Calculated properties

1. gas-phase dissociation AlMe2(AsH3)⁻ (in loosely held pieces) → AlMe(AsH3)⁻ + CH3: ωB97M-V//ωB97X-D3(BJ) (remark: not checked against measurements) dissociation energy at 0 K 2.83 eV
2. monoclinic hafnia, Lu_Hf-F_O complex, oxygen site having 3 hafnium neighbours, mean distance 2.08 Å, excess of spin-up over spin-down worth 1 μB at charge +1 and 0 μB at charge 0: DD-r²SCAN (remark: from an extrapolated curve; such values missed their lab check) relaxation energy (charge +1, from the geometry of charge 0) 1.23 eV, Huang Rhys factor (charge +1, from the geometry of charge 0) 40
3. (001)-oriented anatase TiO2 after surface hydroxylation (4.7 × 10¹⁴ terminal OH groups/cm²), C atom (in C2H4O; bonded to 3 H and C) of reacted MeCHO (turned into C2H5O2 (with OH from the slab, on Ti)), adsorption density 0.78 nm⁻²: PBEsol ΔSCF on r²SCAN+rVV10 geometries (remark: not checked against measurements; the real surface's full reconstruction is left out; other products may be lower) core-level C 1s binding-energy shift (relative to C bonded to 3 H and C in gaseous MeCHO) -1.37 eV
4. diffusion of the interstitial N in bulk tetragonal WSi2: r²SCAN (remark: this method missed its lab check) migration barrier 0.89 eV
5. unpassivated Ta(110) surface, reaction AlMe2(OiPr) → AlMe(OiPr)* + Me* (dissociative adsorption), surface supercell of 1.23 nm²: rev-vdW-DF2//r²SCAN+rVV10 (remark: not checked against measurements) adsorption energy before reaction (negative if bound) -2.52 eV, reaction energy (from the separated reactants to the product) -3.11 eV, reaction energy (from the separated reactants to the product, at the best site found) -3.18 eV
6. clean GaAs(110), reaction H2S(g) → SH* + H* (dissociative adsorption; SH goes to the Ga atom and H to the As atom) at two top atoms that face each other across a trough (bare Ga and bare As), 1.35 nm² cell: transition-state theory on rev-vdW-DF2//r²SCAN+rVV10 (remark: r2SCAN+rVV10 missed its lab check on barriers) log10 of the rate of crossing the barrier in s⁻¹ (from the gas at 1 Torr, per free site, 550 °C) 4.5, log10 of the rate of crossing the barrier in s⁻¹ (from the gas at 1 Torr, per free site, 700 °C) 4.2, log10 of the rate constant of crossing the barrier in s⁻¹ (from the adsorbed state, 400 °C) 10.8, log10 of the rate constant of crossing the barrier in s⁻¹ (from the adsorbed state, 550 °C) 11.1, log10 of the rate constant of crossing the barrier in s⁻¹ (from the adsorbed state, 700 °C) 11.3
7. a single Ir adatom at a close-packed step of Au(100): r²SCAN+rVV10 (remark: the adatom is metastable, as it's lower once it enters or rearranges the surface; functionals disagree on its spin) distance to the nearest Au atom (at the step's foot) 2.61 Å, Bader charge (at the step's foot) 0.02 e, magnitude of its Hirshfeld spin moment (at the step's foot) 1.02 μB
8. bare (110)-oriented RuO2 surface, ordered monolayer of the alcohol C8H18O (R-OH → RO* + H*, R = octyl, H* on a surface anion), surface density 2.55 molecules per nm², 1 in each cell: optB88-vdW on rev-vdW-DF2 geometries (remark: not checked against measurements; r2SCAN+rVV10's magnetism here may be an artefact; without spin, though the layer may be magnetic) reaction energy per molecule (from the uncoated surface and the gas, negative if favourable) -2.76 eV
9. CuCl2 surface with (001) orientation, reaction Cu* + 2 Cl* + Htfac(g) → Cu vacancy + CuCl(tfac)(g) + HCl(g) (tfac = trifluoroacetylacetonate) at a top Cu atom (originally bonded to 4 Cl), cell area 1.67 nm²: r²SCAN+rVV10 (remark: this method missed its lab check on which materials etch; a lower magnetic state may exist) overall reaction energy per atom removed 3.17 eV
10. rutile SnO2 (P42/mnm), Tc on Sn's site, charge 0, spin 3/2, about D2h symmetry, nucleus: Sn with 6 O at 2.06 to 2.07 Å, 3.71 Å from the atom with the most spin, mean of 4 alike, the lower in isotropic coupling's size of 2 such: DD-PBE0 on HSE06 geometries (remark: the isotropic part lacks core polarization) isotropic ¹¹⁹Sn hyperfine coupling a -28.9 MHz, axial ¹¹⁹Sn hyperfine coupling b (A∥ = a + 2b) -1.71 MHz
11. an extra O atom in amorphous W39Si23N38, mean over cells, most stable site half filled in equilibrium with ideal triplet O2 gas: r²SCAN (remark: not checked against measurements; a most stable site has a host atom moved to another place, and a lower one may have been missed; a site's energy may be too low, if the glass itself settled; a cell of the glass isn't fully settled; a learned potential made the glass) log10 of the gas pressure in bar (25 °C) -120.7, log10 of the gas pressure in bar (100 °C) -94.5, log10 of the gas pressure in bar (400 °C) -48.1
12. reaction Ru(CH2CHCHCH2)(PhEt)* → Ru(PhEt)* + CH2CHCHCH2* on Ru(10-15) precovered with 11.8 H per nm², 1.69 nm² cell, PhEt: ethylbenzene: harmonic transition-state theory on optB88-vdW//rev-vdW-DF2 (remark: the same calculation in rev-vdW-DF2 missed its lab check on clean surfaces' barriers; an adsorbate's ring lies on the surface, and has nearly left its metal; may be too fast, as any rise to the separated fragments isn't counted) log10 of the forward rate constant in s⁻¹ (200 °C) 8.7, log10 of the forward rate constant in s⁻¹ (300 °C) 9.5, log10 of the forward rate constant in s⁻¹ (400 °C) 10.1